isolated neutral B–Co atom pair, most stable electronic state found, E = 0 for the dissociated atoms by scalar-relativistic ωB97M-V (remark: not checked against measurements) → interaction energy at a separation of 1.4 Å -0.993 eV
the product complex of the gas-phase ligand exchange HfF4 + AlI3 → HfF3I + AlFI2, singlet by ωB97X-D3(BJ) → length of the Hf–F bond that is cleaved in the reaction 2.14 angstrom, Mayer bond index of the Hf-F bond that the reaction cleaves 0.44, length of the Al–I bond that is cleaved in the reaction 4.60 angstrom, Mayer bond index of the Al-I bond that the reaction cleaves 0.00, Hf-I internuclear distance for the bond formed in going from reactants to products 2.65 angstrom, Mayer bond order of the Hf–I bond formed in the reaction 1.22
H-terminated Si(111) with one H per top-layer Si atom, etch step (*Si)3SiH + F2(g) → (*Si)3SiF + HF(g) (F2 replacing H), 1.15 nm² surface cell by ωB97M-V//r2SCAN+rVV10 with a CCSD(T) cluster correction (remark: r2SCAN+rVV10 missed its lab check on barriers; a lower path may exist; no saddle was found) → effective activation energy E<sub>a</sub>,eff (largest uphill climb from any state to a later one, desorption included) 0.11 eV
the gas-phase ion-pair formation e⁻ + PtH2 → PtH⁺ + H⁻ + e⁻ by CCSD(T)//ωB97X-D3(BJ) (remark: not checked against measurements) → E<sub>th</sub> (thermochemical, 0 K) 11.79 eV